Q: What does LDA give for rhombohedral BaPb₃ in No. 166?
A: The volume is 31.3 Å³ per atom.